Simulation summary

* hexagonal Ti4ZnInO2 (P-6m2), Mn(Ti) (site 1 of 2), 1/16 substitution: DFT-HSE06 spin polarization near EF -0.99 %, total spin moment ms of the cell 4.057 μB, largest local magnetic moment (spin contribution) 4.136 μB
* CrMo3C2N2 (P3m1), (11-20) surface, 5.6 Å film: DFT-r2SCAN mean nearest-neighbour (NN) spacing 2.015 angstrom, distance between the top and bottom atomic planes of the slab 4.228 angstrom, shortest interatomic contact 1.948 angstrom
* tetragonal NpB6 (P4/mmm), Vac(B)^{×} (site 2 of 2), calculated in a cell of 28 atoms: DFT-r2SCAN theoretical E_LUMO − E_HOMO 0.000 eV
* BaYAgSe3 (Cmcm), (110) surface, 12.1 Å film: HSE12s theoretical lowest direct bandgap 2.539 eV
* monoclinic Tl2ReCl2Br4 (C2/m), (110)-oriented surface, t_film = 5.7 Å: PBEsol+SOC (remark: not the ground state) magnetization M 0.32 μB/atom
* tetragonal UAsS (I4/mmm), Vac(S)^{×}, calculated in a cell of 30 atoms: DFT-PBEsol (remark: doubtful) total spin moment ms of the cell 21.98 μB
* cubic Ba3AlO (Pm-3m): DFT-r2SCAN volume per atom 32.7 A^3/atom
* monoclinic Al2PSb (Cm): DFT-HSE06 theoretical largest energy gap near the Fermi level 1.429 eV, theoretical E_LUMO − E_HOMO 1.429 eV
* Ca3RhIn3Ge2, (10-10) thin film, thickness: approx. 13 Å, indexing: ordered cell, substitution: Y for outermost Ca: DFT-PBEsol WF 3.48 eV
* monoclinic KBiO2 (C2/c), (100)-oriented surface, t_film = 9.6 Å: DFT (LDA) ionization potential 5.50 eV
* orthorhombic Cd8S7Se (Pmm2): DFT-HSE06 theoretical largest energy gap near the Fermi level 1.940 eV, theoretical E_LUMO − E_HOMO 1.940 eV
* monoclinic Cu2InGaSe2Te2 (C2), (100)-oriented surface, t_film = 11.8 Å: HISS+SOC theoretical bandgap 1.97 eV